Simulation summary

| Crystal | System | Theory | Remark | Result |
|---|---|---|---|---|
| polar orthorhombic Hf₀.₅Zr₀.₅O₂ (space group 29) with a cation-site Ce fraction of 6.25% | +3% biaxially strained (111) film, disorder represented by a single Hf₁₅Zr₁₅Ce₂O₆₄ SQS, concerted polarization flip via Pbcm as the oxygens pass between cations from one side of their plane to the other | r2SCAN+rVV10 | - | volume per cation site (at the transition state) 34.56 Å³; calculated band gap (at the transition state) 2.21 eV |
| freestanding (011)-oriented HfO₂ thin film 8 cation layers thick, cut from the ferroelectric orthorhombic Pca2_1 phase | P ∥ c, OH⁻(ads) on the P+ face and H⁺(ads) on the P− face, 2 of each per 37 Å² cell | r2SCAN+rVV10 | not checked against measurements; it may have no barrier to the lower form; only metastable | mean bond length of O bound to 3 cations (at the polarization's positive face) 2.11 Å; mean Bader charge of O bound to 3 cations (at the polarization's positive face) -1.30 e; mean bond length of OH bound to 2 cations (at the polarization's positive face) 2.25 Å; mean Bader charge of OH bound to 2 cations (at the polarization's positive face) -0.71 e |